Computed values

HSE predicts that Sc on Hf's site next to Ta on Hf's site in HfO2 [Pca21] (charge +1, spin 1/2, about C1 symmetry, nucleus: O with 3 Hf at 2.04 to 2.15 Å, 2.75 Å from the atom with the most spin) (remark: the electron may be partly the host's own) has a ¹⁷O A<sub>iso</sub> of -5.08 MHz, an axial component of the ¹⁷O hyperfine tensor, (A∥ − A<sub>iso</sub>)/2 of -4.64 MHz, a quadrupolar coupling constant χ of oxygen-17 of 2.34 MHz, an asymmetry parameter η of 0.68, a Voronoi atomic spin population ρ of 0.024 electrons and a PAW-sphere s spin population of the atom of 0.001 electrons.